When the reaction O-H* + HfCp2Cl2 → O-Hf(C5H5)2Cl* + HCl (HfCp2Cl2 = dichlorobis(cyclopentadienyl)hafnium) on disordered RuO2/Ru(0001) with 3.8 OH nm⁻², a stand-in for ruthenium's native oxide (1.57 nm² cell) is calculated with optB88-vdW//r2SCAN+rVV10 (remark: r2SCAN+rVV10 missed its lab check on barriers; a lower path may exist; its electronic state is in doubt; one patch of a glass that a learned potential made), the ΔETS (vs. separated reactants) is -0.80 eV.
When the reaction [C6H4FN]H* + Ru(EtCp)2 → [C6H4FN]Ru(EtCp)* + EtCpH (Ru(EtCp)2 = bis(ethylcyclopentadienyl)ruthenium) at a full inhibitor layer of FC6H4NH2 (bound by FC6H4NH2 → C6H5NF* + ½ H2; 2.5 per nm²), less one molecule per cell, on clean (0001) facet of Ru (1.57 nm² cell) is calculated with r2SCAN+rVV10 (remark: not checked against measurements), the ΔETS (vs. separated reactants) is 1.92 eV, the activation barrier from the adsorbed state is 3.02 eV, the energy change of reaction from isolated reactants to adsorbed products is 1.33 eV and the ΔEr for non-interacting reactants going to non-interacting products is 0.74 eV.
When the reaction AlEt3 → AlEt2* + Et* (AlEt3 = triethylaluminium) at a full inhibitor layer of aniline (bound by aniline → C6H6N* + ½ H2; 2.7 per nm²), less one molecule per cell, on clean (110) facet of W (1.48 nm² cell) is calculated with optB88-vdW//r2SCAN+rVV10 (remark: not checked against measurements), the ΔETS (vs. separated reactants) is -1.40 eV, the activation barrier from the adsorbed state is 0.33 eV, the TS energy on the inhibited surface relative to that on the uninhibited surface, each at its best site is 0.75 eV and the energy change of reaction from isolated reactants to adsorbed products is -1.86 eV.
We ran r2SCAN+rVV10 on the reaction RuCpEt(CO)2 → Ru(C5H5)(CO)2* + Et* (RuCpEt(CO)2 = dicarbonyl(cyclopentadienyl)(ethyl)ruthenium) at a full inhibitor layer of aniline (bound by aniline → C6H6N* + ½ H2; 4.5 per nm²) on bare TiN(100) surface (1.78 nm² cell) (remark: not checked against measurements; from a constrained structure, not a true saddle; the inhibitors move aside, over an unknown barrier) and found that its ΔETS (vs. separated reactants) is 3.89 eV, its activation barrier from the adsorbed state is 4.38 eV and its TS energy on the inhibited surface relative to that on the uninhibited surface, each at its best site is 4.22 eV.
When the reaction Ru(tmm)(CO)3 → Ru(tmm)(CO)2* + CO* (Ru(tmm)(CO)3 = tricarbonyl(trimethylenemethane)ruthenium) at a full inhibitor layer of aniline (bound by aniline → C6H6N* + ½ H2; 3.7 per nm²) on clean (110) facet of Cu (1.08 nm² cell) is calculated with r2SCAN+rVV10 (remark: not checked against measurements; from a constrained structure, not a true saddle), the ΔETS (vs. separated reactants) is 0.64 eV, the activation barrier from the adsorbed state is 1.29 eV and the TS energy on the inhibited surface relative to that on the uninhibited surface, each at its best site is 2.69 eV.
We ran ωB97M-V//r2SCAN+rVV10 on the reaction O-H* + Hf(NMe2)4 → O-Hf(NMe2)3* + HNMe2 (Hf(NMe2)4 = tetrakis(dimethylamido)hafnium) at a full inhibitor layer of (dimethylamino)dimethyl(3,3,3-trifluoropropyl)silane (bound by SiMe2(C2H4CF3)(NMe2) + H* → SiC5H10F3* + C2H7N; 1.7 per nm²) on amorphous HfO2 with 6.7 OH per nm² (1.19 nm² cell) (remark: not checked against measurements; a surface atom is drawn up, over an unknown barrier; one patch of a glass that a learned potential made; the top may be a constrained point on the way into the layer) and found that its ΔETS (vs. separated reactants) is 0.19 eV and its TS energy on the inhibited surface relative to that on the uninhibited surface, each at its best site is 2.32 eV.
When the reaction N-H* + Hf(NMe2)4 → N-Hf(NMe2)3* + HNMe2 (Hf(NMe2)4 = tetrakis(dimethylamido)hafnium) at a full inhibitor layer of phenol (bound by phenol → C6H5O* + H*; 1.7 per nm²) on amorphous Si3N4 with 4.3 NH2 and 4.3 NH per nm² (1.16 nm² cell) is calculated with optB88-vdW//r2SCAN+rVV10 (remark: not checked against measurements; its edge-sharing tetrahedra may be unusually reactive; one patch of a glass that a learned potential made; the slab has a lower form), the ΔETS (vs. separated reactants) is -0.46 eV, the activation barrier from the adsorbed state is 0.95 eV, the TS energy on the inhibited surface relative to that on the uninhibited surface, each at its best site is 0.48 eV, the energy change of reaction from isolated reactants to adsorbed products is -1.01 eV and the ΔEr for non-interacting reactants going to non-interacting products is -1.00 eV.
When the reaction [C6H5N]H* + AlCl3 → [C6H5N]AlCl2* + HCl at a full inhibitor layer of aniline (bound by aniline → C6H6N* + ½ H2; 2.6 per nm²) on clean (110) facet of Mo (1.54 nm² cell) is calculated with r2SCAN+rVV10 (remark: not checked against measurements; from a constrained structure, not a true saddle; the products lie above the transition state), the ΔETS (vs. separated reactants) is 0.20 eV.
When the reaction MoO2Br2 → MoO2Br* + Br* (with one of the surface's O pulled off it and onto the Mo in the product's settled form) on wurtzite-structure (B4) CoO(0001) with 5.7 bridging OH per nm², standing in for the native oxide of cobalt (1.40 nm² cell) is calculated with optB88-vdW//r2SCAN+rVV10 (remark: r2SCAN+rVV10 missed its lab check on barriers; a lower path may exist; an unconfirmed saddle; this method nearly closes the oxide's gap), the ΔETS (vs. separated reactants) is -1.94 eV.
When the reaction Ru(tmm)(CO)3 → RuC7H6O3* (in which the surface's O-H bond parts; Ru(tmm)(CO)3 = tricarbonyl(trimethylenemethane)ruthenium) at a full inhibitor layer of (dimethylamino)trimethylsilane (bound by SiMe3(NMe2) + H* → SiC3H9* + C2H7N; 2.8 per nm²), less one molecule per cell, on (0001) facet of wurtzite-type ZnO bearing 5.6 bridging hydroxyl (OH) groups per square nanometer (1.44 nm² cell) is calculated with r2SCAN+rVV10 (remark: not checked against measurements; the polar slab has an unscreened field), the ΔETS (vs. separated reactants) is -0.11 eV and the activation barrier from the adsorbed state is 0.75 eV.
When the reaction Mo(C6H6)2 → C12H11Mo* + H* (by C-H scission, on the surface's metal atoms) on distorted bare cubic TaN(100) surface (1.54 nm² cell) is calculated with RPBE//r2SCAN+rVV10 (remark: r2SCAN+rVV10 missed its lab check on barriers; a structure isn't fully relaxed; its electronic state is in doubt; the ideal slab's distortion is peculiar to this cell; the saddle may be that of another motion), the ΔETS (vs. separated reactants) is 2.39 eV.
When the reaction O-[C6H11]* + HfCl4 → O-HfCl3* + [C6H11]Cl at a full inhibitor layer of 3-hexyne (bound by hexyne + H* → C6H11*; 2.7 per nm²) on OH-terminated a-WO3 (4.1 OH/nm²) as a model for tungsten native oxide (1.46 nm² cell) is calculated with HSE06-D3(BJ)//r2SCAN+rVV10 (remark: not checked against measurements; from a constrained structure, not a true saddle; one patch of a glass that a learned potential made), the ΔETS (vs. separated reactants) is 1.47 eV and the activation barrier from the adsorbed state is 2.04 eV.
When the reaction O-H* + MoO2Cl2 → O-MoO2Cl* + HCl at a full inhibitor layer of bis(dimethylamino)dimethylsilane (bound by SiMe2(NMe2)2 + H* → SiC4H12N* + C2H7N; 2.0 per nm²), less one molecule per cell, on a-MoO3 with 4.1 OH/nm² (Mo native oxide model) (1.46 nm² cell) is calculated with optB88-vdW//r2SCAN+rVV10 (remark: not checked against measurements; one patch of a glass that a learned potential made), the ΔETS (vs. separated reactants) is -0.36 eV, the activation barrier from the adsorbed state is 0.49 eV, the TS energy on the inhibited surface relative to that on the uninhibited surface, each at its best site is -0.36 eV, the energy change of reaction from isolated reactants to adsorbed products is -0.78 eV and the ΔEr for non-interacting reactants going to non-interacting products is -0.46 eV.
When the reaction Ru(EtCp)2 → C14H17Ru* + H* (by C-H scission; Ru(EtCp)2 = bis(ethylcyclopentadienyl)ruthenium) at a full inhibitor layer of aniline (bound by aniline → C6H6N* + H*; 2.7 per nm²), less one molecule per cell, on bare NiSi(010), in the setting Pnma, whose b is the shortest axis (1.13 nm² cell) is calculated with rev-vdW-DF2//r2SCAN+rVV10 (remark: not checked against measurements; the slab has a lower form), the ΔETS (vs. separated reactants) is 0.15 eV, the TS energy on the inhibited surface relative to that on the uninhibited surface, each at its best site is 1.18 eV and the energy change of reaction from isolated reactants to adsorbed products is 0.11 eV.
We ran HSE06-D3(BJ)//r2SCAN+rVV10 on the reaction Ru(tmm)(CO)3 → Ru(tmm)(CO)2* + CO (Ru(tmm)(CO)3 = tricarbonyl(trimethylenemethane)ruthenium) at a full inhibitor layer of aniline (bound by aniline + OH* → C6H6N* + H2O; 3.3 per nm²) on hydroxylated hexagonal La2O3(0001), with 10.0 OH per nm² (1.20 nm² cell) (remark: not checked against measurements; from a constrained structure, not a true saddle; the slab has a lower form; the surface has many forms, and lower ones may exist) and found that its ΔETS (vs. separated reactants) is 3.03 eV, its activation barrier from the adsorbed state is 3.77 eV and its TS energy on the inhibited surface relative to that on the uninhibited surface, each at its best site is 2.38 eV.
We ran ωB97M-V//r2SCAN+rVV10 on the reaction MoO2Br* + H2 → MoHOBr(OH)* on N-MoO2Br* on AlN(0001) (surface Al terminated by 75% NH2 and 25% NH3), formed by reaction of MoO2Br2 with N-H* and elimination of HBr (1.00 nm² cell) (remark: not checked against measurements; the polar slab has an unscreened field; the precursor's own reaction is doubtful; the reference surface relaxed to a lower form) and found that its ΔETS (vs. separated reactants) is 1.54 eV and its energy change of reaction from isolated reactants to adsorbed products is 0.52 eV.
When the reaction CoCp2 → Co(C5H5)* + C5H5* (CoCp2 = bis(cyclopentadienyl)cobalt) at a full inhibitor layer of aniline (bound by aniline → C6H6N* + ½ H2; 2.0 per nm²), less one molecule per cell, on clean (0001) facet of Co (1.47 nm² cell) is calculated with optB88-vdW//r2SCAN+rVV10 (remark: not checked against measurements; from a constrained structure, not a true saddle; the top may be a constrained point on the way into the layer), the ΔETS (vs. separated reactants) is -0.44 eV and the TS energy on the inhibited surface relative to that on the uninhibited surface, each at its best site is 0.40 eV.
When the reaction Mo(CO)6 → Mo(CO)5* + CO at a full inhibitor layer of octylphosphonic acid (bound by OctPO3H2 + OH* → PC8H18O3* + H2O; 4.1 per nm²) on a-SiO2 (4.1 OH/nm²) (1.45 nm² cell) is calculated with rev-vdW-DF2//r2SCAN+rVV10 (remark: not checked against measurements; from a constrained structure, not a true saddle; one patch of a glass that a learned potential made; the slab has a lower form), the ΔETS (vs. separated reactants) is 5.98 eV, the activation barrier from the adsorbed state is 6.40 eV and the TS energy on the inhibited surface relative to that on the uninhibited surface, each at its best site is 5.46 eV.
We ran optB88-vdW//r2SCAN+rVV10 on the reaction O-[C8H11O2Si]* + MoCl5 → O-MoCl4* + [C8H11O2Si]Cl at a full inhibitor layer of trimethoxy(phenyl)silane (bound by SiPh(OMe)3 + H* → SiC8H11O2* + CH4O; 1.8 per nm²) on a-Al2O3 (7.2 OH/nm²) (1.11 nm² cell) (remark: not checked against measurements; an unconfirmed saddle; one patch of a glass that a learned potential made; the slab has a lower form) and found that its ΔETS (vs. separated reactants) is -0.10 eV and its activation barrier from the adsorbed state is 0.98 eV.